First-principles data

Crystal  System  Method  Remark  Stable charge state for E_F from E_V to E_C in GaAs [e]
Ga dangling bond (backed by two As and one O) with added SH near the interface of Al2O3 on Ga-terminated GaAs(001)  0.7 Å beneath interface 1 in GaAs, upper cation-terminated (001) GaAs–Al2O3 interface  DFT-r2SCAN  one site in one model; shallow levels aren't counted; a lower structure may be missing; the passivant also bonds to other atoms  0.00